compound; symmetry; system; functional; calculated electronic band gap [eV]
Ca2Ga6SiGe; Amm2; -; HSE06; 0.00
WCrN2; No. 25; (001) plane strained biaxially by -1.6%; AM05; 0.00
BeCaPH; No. 156; -; r²SCAN+SOC; 1.46
C7H5F2NO; P21; -; r²SCAN+D3(BJ); 4.05